DFT results

With HSE06+BSE, we obtain for Li2MnBr4 (space group Cmmm) a binding energy Eb of the lowest-energy direct exciton of 1.103 eV, a lowest dipole-allowed exciton energy of 4.388 eV and a BSE refractive index at 589 nm of 1.948.